Computed values

Compound, Symmetry, Method, Remark, Result
NiCuS2, P-4m2, rev-vdW-DF2, -, V/N 16.7 A^3/atom
Mg4Pt2GaSi, P-6m2, r²SCAN+rVV10+SOC, -, DOS near EF (about ±0.2 eV) 0.148 states/eV per atom
Cu2Ga3, P-3m1, DFT-HSE06, without LO-TO splitting, highest Γ-point phonon frequency 223 1/cm
NbPd2Pt, P4/mmm, DFT-PBEsol, -, V/N 15.2 A^3/atom